the reaction Ir(acac)(CO)2* + O* → Ir(CO)2* + CH3C(O)2CHC(CH3)O* on Ir(111) precovered with 5.0 O per nm² (1.61 nm² cell, acac: acetylacetonate) was studied in harmonic transition-state theory on rev-vdW-DF2 (remark: this method missed its lab check on clean surfaces' barriers; the barrier may be too high, as the path starts above the reactants' lowest state; only an estimate, as no saddle converged; may be too fast, as any rise to the separated fragments isn't counted), where its lg(kf/s⁻¹) at 200 °C, site-normalised, unit coverages equals -6.5, its lg(kf/s⁻¹) at 300 °C, site-normalised, unit coverages equals -3.0 and its lg(kf/s⁻¹) at 400 °C, site-normalised, unit coverages equals -0.5.
Within r2SCAN molecular dynamics, the recoil ejection of SiCl2 from the surface of HCl-modified (4.1 nm⁻²) reconstructed a-SiO2 surface with OH (kick along the outward normal to the group SiCl2 as a whole, which has 2 Si-O bonds to the surface and whose Si lies 2.29 Å below the highest atom, 1.45 nm² cell at 0 K, one trajectory after a recoil of 24.4 eV, the departing fragment being the kicked atoms with any ligands that hung on them, less any that have broken away) (remark: a learned potential made the glass) is found to have a total on-site magnetic moment of the departing fragment's atoms at 7.84 fs of 0.00 μ_B, a total on-site magnetic moment of the departing fragment's atoms at 15.82 fs of 0.00 μ_B, a total on-site magnetic moment of the departing fragment's atoms at 25.54 fs of 0.00 μ_B, a total on-site magnetic moment of the departing fragment's atoms at 35.95 fs of 0.00 μ_B, a total on-site magnetic moment of the departing fragment's atoms at 47.95 fs of 0.10 μ_B and a total on-site magnetic moment of the departing fragment's atoms at 61.45 fs of 1.30 μ_B.
the reaction AlH3(N(CH3)3)* → AlH2(N(CH3)3)* + H* on Al/Rh-terminated RhAl(110) precovered with 15.8 Al per nm² (1.01 nm² cell) was studied in rev-vdW-DF2 (remark: this method missed its lab check on clean surfaces' barriers; the barrier may be too high, as the path starts above the reactants' lowest state; the surface itself rearranges), where its Ea,app (from the gas-phase reactant) equals -0.69 eV and its change in apparent activation energy relative to the clean surface, both measured from the gas phase equals 2.42 eV.
A Cl substitutional on C adjacent to a Be substitutional on Si in 4H-SiC (4H polytype, charge 0, spin 1/2, on the hexagonal site of C and the quasi-cubic site of Si, about C1 symmetry, nucleus: C with 4 Si at 1.88 to 1.90 Å, 4.4 Å from the atom with the most spin) was studied in HSE06 hybrid DFT, where its isotropic ¹³C hyperfine coupling constant equals 25.0 MHz, its b(¹³C) (where A∥ = a + 2b) equals 1.55 MHz, its net unpaired spin inside the atomic Voronoi polyhedron equals 0.016 electrons, its PAW-sphere s spin population of the atom equals 0.004 electrons and its p-projected spin magnetization within the atom's PAW sphere equals 0.008 electrons.
the tetragonal polymorph of Hf0.5Zr0.5O2 (P42/nmc) (clamped to the polar phase's (101) plane at +1% biaxial strain, in its own lowest orientation, one quasi-random Hf16Zr16O64 cell) was studied in r2SCAN+rVV10 (remark: this method missed its lab check), where its ΔE relative to the polar Pca2_1 film equals 50.2 meV per formula unit.
Within r2SCAN ΔSCF, an O atom (neighbours Zn at 1.92 Å (which has 3 O), In at 2.08 Å (5 O), In at 2.15 Å (5 O), In at 2.57 Å (5 O); 2.55 Å from the defect) at an O vacancy holding one H (charge -1; as H on metal; the missing O was bonded to 4 In; nearest metals In at 1.7 Å, In at 1.8 Å, In at 2.2 Å, In at 2.4 Å and Zn at 3.2 Å) in amorphous indium gallium zinc oxide with an atomic ratio of In:Ga:Zn = 5:1:3 (remark: not checked against measurements; a learned potential made the glass; it may ionize in a larger cell; metals trap two of the electrons, and in HSE06 such forms are almost never as stable as charge +1; without the cell's charged background, about 0.2 eV higher per unit of positive charge) is found to have an EB(O 1s) − ⟨EB(O 1s, defect-free film)⟩ of -0.67 eV.
Within LAK on r2SCAN geometries, an O atom (bonded to 1 In, 1 Ga and 2 Zn; to 1 In, 1 Ga and 1 Zn without the defect; 2.89 Å from the defect) at an O vacancy with one H 2.1 Å away (charge -1; as H on metal; the missing O was bonded to 1 Ga and 2 Zn; the metals nearest to the vacant site are Zn at 1.4 Å, Ga at 1.6 Å, Zn at 2.8 Å, Zn at 3.4 Å and Zn at 3.6 Å) in amorphous InGaZnO4 (remark: such values missed their lab check; a learned potential made the glass; metals trap two of the electrons, and in HSE06 such forms are almost never as stable as charge +1) is found to have a ¹⁷O quadrupolar coupling constant C_Q of 3.60 MHz.
Within PBEsol on HSE06 geometries, the vanadium interstitial in zinc-blende Si0.5Ge0.5 (an ordered alloy, charge +1, spin 2, about Td symmetry, nucleus: Ge with 4 Si at 2.40 Å, 6.21 Å from the atom with the most spin, mean of 24 alike) (remark: the ground state is unsure; not a gapped ground state in this method; the isotropic part lacks core polarization) is found to have an a_iso(⁷³Ge) of -1.22 MHz and a ⁷³Ge axial hyperfine parameter b (defined by A∥ = a + 2b) of -0.06 MHz.
Within LAK on r2SCAN geometries, an O atom (bonded to 1 In and 3 Zn; 2.94 Å from the defect) at an O vacancy with one H 4.1 Å away (charge -1; as H on metal; the missing O was bonded to 2 In and 2 Zn; the metals nearest to the vacant site are Zn at 1.6 Å, In at 1.8 Å, In at 2.5 Å, In at 3.1 Å and Zn at 3.3 Å) in amorphous InZnO_x (In/Zn = 1/1) (remark: such values missed their lab check; a learned potential made the glass; metals trap two of the electrons, and in HSE06 such forms are almost never as stable as charge +1) is found to have a ¹⁷O quadrupolar coupling constant C_Q of 2.53 MHz.
The reaction OH* + tBuOH → OtBu* + H2O (surface group's replacement) on hydroxylated h-La2O3(0001) with 10.0 OH/nm² (1.20 nm² cell) was studied in rev-vdW-DF2//r2SCAN+rVV10 (remark: not checked against measurements), where its reactant adsorption energy (negative if bound) equals -1.04 eV.
Within r2SCAN+rVV10, the 8-formula-unit perovskite SrZrO3 cell containing 1 Ca in place of Zr and 1 vacant O site (lowest arrangement found, stress-free, space group P1, pseudocubic axes a ≤ b ≤ c) (remark: not checked against measurements; includes local shifts around the defects) is found to have an average polar shift of Zr in the a direction of 0.035 Å, a polar displacement parallel to b averaged over zirconium sites of 0.008 Å and a mean Zr polar displacement along the c axis of 0.007 Å.
Within r2SCAN on HSE06 geometries, a Si substitutional on P in InP (charge 0, spin 1/2, about Cs symmetry, nucleus: P with 4 In at 2.56 to 2.57 Å, 4.2 Å from the atom with the most spin, mean of 2 alike) (remark: sensitive to the k-mesh; the isotropic part lacks core polarization) is found to have an isotropic ³¹P hyperfine coupling constant of 26.3 MHz and a dipolar ³¹P hyperfine coupling T (A∥ = A_iso + 2T) of 19.4 MHz.
An As atom (bonded to 1 Si at 2.41 Å, 1 Ga at 2.61 Å and 2 In at 2.67 to 2.73 Å; bonded to the added Si; 1.9 Å into the In0.5Ga0.5As from the interface) at a Ga dangling bond (backed by two As and one O) with Si in place of the Ga (charge +2; 0.9 Å into the In0.5Ga0.5As from the interface) in a stack of Al2O3 on cation-terminated In0.5Ga0.5As(001) was studied in HSE06 hybrid DFT (remark: one small model of the interface; the alloy is an ordered stand-in; includes a wider rearrangement of the stack; the defect has rebonded away from its first site), where its IAO partial charge on As in the ground state equals -0.23 e.
amorphous indium germanium oxide (In:Ge = 5:1 in atomic ratio) with interstitial hydrogen (155-atom sample no. 1, Fermi level at the conduction band minimum, against ½H2) was studied in HISS (remark: a learned potential made the glass; the activation energy is too high, to judge by measurements on In-Ga-Zn oxides), where its formation plus migration energy for long-range diffusion, from the lowest-energy site, charge state +1 equals 0.25 eV.
Within PBEsol on HSE06 geometries, an Y substitutional on Al adjacent to a Mg substitutional on Al in AlN (charge 0, spin 1/2, about Cs symmetry, nucleus: N with 3 Al at 1.85 to 1.88 Å and 1 Y at 2.14 Å, 3.7 Å from the atom with the most spin, mean of 2 alike) is found to have an a_iso(¹⁴N) of 0.75 MHz, a ¹⁴N anisotropic hyperfine constant b (A∥ = a + 2b) of 2.16 MHz, a ¹⁴N nuclear quadrupole coupling constant of -0.88 MHz and a net unpaired spin inside the atomic Voronoi polyhedron of 0.045 electrons.
The 108 O atoms in amorphous InGaO_x (In/Ga = 1/5) (defect-free, quenched sample 6) was studied in r2SCAN meta-GGA (remark: such values missed their lab check; a learned potential made the glass), where its absolute oxygen-17 quadrupolar coupling C_Q averaged over all oxygen atoms equals 5.23 MHz, its average absolute nuclear quadrupole coupling constant (C_Q) of ¹⁷O for the 6 sites with 2-fold metal coordination equals 5.11 MHz, its average absolute nuclear quadrupole coupling constant (C_Q) of ¹⁷O for the 94 sites with 3-fold metal coordination equals 5.40 MHz and its average absolute nuclear quadrupole coupling constant (C_Q) of ¹⁷O for the 8 sites with 4-fold metal coordination equals 3.38 MHz.